Computed values

Task: estimate the PET-OMat-S (machine-learned potential) result for a neutral Zn antisite on the Te site (Zn_Te) (site 2 of 3) in Hg1 S3 Te3 Zn5 (space group P3m1) (36-atom cell, from the pure elements).
Answer: formation energy 2.87 eV

Q: What does PET-OMat-S (machine-learned potential) give for a neutral Al-site vacancy (V_Al) in Al1 Nb1 Ni1 Ru1 (space group I-4m2) (32-atom cell, from the pure elements)?
A: The formation energy is 2.65 eV.

Q: What does PET-OMat-S+D3(BJ) (machine-learned potential) give for a neutral Ga vacancy (site 2 of 2) in InGaSe2 (space group P3m1) (32-atom cell, from the pure elements)?
A: The formation energy is 1.96 eV.

Q: What does PBEsol give for a neutral Fe-on-Ni antisite (site 4 of 4) in MnFePd2Ni4 (space group Pmm2) (32-atom cell, from the pure elements)?
A: The formation energy is 0.35 eV.

Q: What does r2SCAN give for a neutral P-on-Al antisite (site 2 of 2) in Ga6Al2P5Sb3 (space group R3m) (48-atom cell, from the pure elements)?
A: The formation energy is 2.10 eV.

Q: What does PET-MAD-S 1.6 (machine-learned potential) give for a neutral Ag-site vacancy (V_Ag) in Ag4 Ba1 La3 (space group P4/mmm) (32-atom cell, from the pure elements)?
A: The formation energy is 1.06 eV.

Q: What does rVV10 give for a neutral Mo-site vacancy (V_Mo) in Mo2 Nb1 S8 Ti1 (space group Imm2) (24-atom cell, from the pure elements) (remark: doubtful: the cell, or its vacuum, may be too small for this result)?
A: The formation energy is 5.53 eV.

Task: estimate the r2SCAN result for neutral interstitial Ba (Ba_i) in Ba5 Bi1 Ge2 (space group I4/mcm) (32-atom cell, from the pure elements).
Answer: formation energy 1.86 eV